When tetragonal Si (I-42d) (spin-unpolarized) is calculated with PBE, the formation energy from the elements is 0.33 eV per atom.
We ran HSE06 on monoclinic Y2HfO5 (yttrium hafnium oxide) (C2/c) and found that its cell volume per atom is 14.1 Å^3/atom.
We ran r2SCAN+U on orthorhombic LiFeSnO4 (lithium iron tin oxide) (Pmc21) and found that its mass per unit volume is 5.29 g/cc and its E_hull (compound itself excluded from the hull) is 35 meV atom⁻¹. Experiment gives LiFeSnO4 (ramsdellite, Pnma) a density of 5.32 g/cm³ (powder, high-temperature form).
When rhombohedral Ba3MnO4 (barium manganese oxide) (R-3c) is calculated with r2SCAN+rVV10, the shear elastic modulus is 34 GPa and the elastic modulus is 89 GPa.
When orthorhombic CuSiO3 (Pnma) is calculated with r2SCAN, the largest local moment is 0.68 μ_B, the net magnetization is 0.00 T and the E(lowest non-FM order) − E(FM) is -25 meV per magnetic atom.
We ran HSE06 on rhombohedral Cs2BrCl (R-3m) and found that its calculated E_g is 5.76 eV.
When tetragonal MnFeH2 (manganese iron hydride) (P4/mmm) is calculated with r2SCAN, the mass per unit volume is 6.45 g/cc, the E_hull (compound itself excluded from the hull) is 100 meV atom⁻¹, the E_coh per atom is 3.12 eV per atom and the D(E_F) is 0.41 per eV per atom.
When NiAuF5 (P4/mmm) is calculated with r2SCAN+U, the total magnetic moment per atom is 0.00 μB per atom.
When orthorhombic Cs2HgSnS4 (cesium mercury tin sulfide) (Fddd) is calculated with PBE, the calculated E_g is 2.14 eV.
We ran r2SCAN on tetragonal NaMn2AsS (I4mm) and found that its mass per unit volume is 3.71 g/cc, its E_hull (compound itself excluded from the hull) is 39 meV atom⁻¹ and its E_coh per atom is 3.49 eV per atom.
We ran HSE06 on trigonal Ba3ThPo2O9 (P-3m1) and found that its formation energy from the elements is -2.27 eV per atom.
We ran r2SCAN+U on tetragonal Cs2ZnMnF6 (cesium zinc manganese fluoride) (P4/mmm) and found that its total magnetic moment per atom is 0.00 μB per atom.
When cubic K2MgIrO6 (potassium magnesium iridium oxide) (Fm-3m) is calculated with PBE, the total magnetic moment per atom is 0.00 μB per atom.
When tetragonal Mg-Ti-Cu compound MgTiCu2 (I4/mmm) is calculated with r2SCAN, the cell volume per atom is 14.5 Å^3/atom.
We ran r2SCAN+rVV10 on monoclinic RbGaS3 (rubidium gallium sulfide) (P21/c) and found that its formation energy from the elements is -0.96 eV per atom.
When monoclinic Eu2Si2O7 (C2/m) is calculated with PBEsol, the f-electron excitation energy to the unoccupied bands in the Hubbard-I approximation is 8.4 eV.
We ran r2SCAN+rVV10 on orthorhombic K3TiS4 (potassium titanium sulfide) (Pmm2) and found that its mass per unit volume is 2.25 g/cc, its E_hull (compound itself excluded from the hull) is 30 meV atom⁻¹ and its E_coh per atom is 3.96 eV per atom.
When tetragonal SrLa2H8 (strontium lanthanum hydride) (I4/mmm) is calculated with the Bethe-Salpeter equation (on r2SCAN's bands), the BSE binding energy of the lowest singlet exciton is 0.199 eV, the first bright exciton energy above S_1 is 0.000 meV, the total oscillator strength density of the lowest-lying bright exciton is 0.83 per nm³, the lowest bright exciton oscillator strength for optimally polarised light is 2.5 per nm³ and the E(S_1) − E(T_1) is 24.6 meV.
We ran r2SCAN+D4 on triclinic (C4H8S2)(Br2) (P-1) and found that its cell volume per atom is 13.2 Å^3/atom.
We ran rev-vdW-DF2 on monoclinic (HClO)(Cl2)·H2O (Cm) and found that its calculated E_g is 2.33 eV.
We ran r2SCAN on orthorhombic LaMnCuGe2 (lanthanum manganese copper germanide) (Cccm) and found that its formation energy from the elements is -0.60 eV per atom.
We ran r2SCAN+rVV10 on tetragonal LaGeI (P4/nmm) and found that its calculated E_g is 0.00 eV.
When Na2Ni3O6 (C2/m) is calculated with HSE06, the largest local moment is 1.69 μ_B, the net magnetization is 0.00 T and the E(lowest non-FM order) − E(FM) is -2 meV per magnetic atom.
We ran r2SCAN on K3Ni2O4 (Cmcm) and found that its mass per unit volume is 3.47 g/cc, its E_hull (compound itself excluded from the hull) is -21 meV atom⁻¹, its E_coh per atom is 3.98 eV per atom and its D(E_F) is 0.45 per eV per atom.
We ran r2SCAN+U+rVV10 on MnTiI5 (P-1) and found that its cell volume per atom is 35.4 Å^3/atom.
We ran r2SCAN on tetragonal Ni-Cu compound Ni7Cu (P4/mmm) and found that its cell volume per atom is 10.6 Å^3/atom.
When hexagonal LaCo4B (lanthanum cobalt boride) (P6/mmm) is calculated with a learned potential, which relaxed it where DFT didn't, the volume from machine-learning force field relaxation without DFT refinement is 12.97 Å^3/atom, the formation energy of the structure optimised solely with a machine-learnt potential is -0.178 eV per atom and the energy above hull after MLIP-only relaxation is 32 meV atom⁻¹.
We ran r2SCAN+U+rVV10 on monoclinic Mn2Pt3O8 (manganese platinum oxide) (C2/m) and found that its total magnetic moment per atom is 0.00 μB per atom.
We ran r2SCAN on Y2Hf2O7 (P21) and found that its calculated E_g is 4.53 eV.
When tetragonal Cs2V4O9 (cesium vanadium oxide) (I-42d) is calculated with r2SCAN+U, the cell volume per atom is 16.8 Å^3/atom.
We ran PBE on LaCo2Sb2 (P4/nmm) and found that its total magnetic moment per atom is 0.15 μB per atom.
We ran r2SCAN on rhombohedral LaBiMn2O6 (lanthanum bismuth manganese oxide) (R32) and found that its largest local moment is 3.39 μ_B, its net magnetization is 0.78 T, its abs((N_↑ − N_↓)/(N_↑ + N_↓)) at E_F is 100 % and its E(lowest non-FM order) − E(FM) is 14 meV per magnetic atom.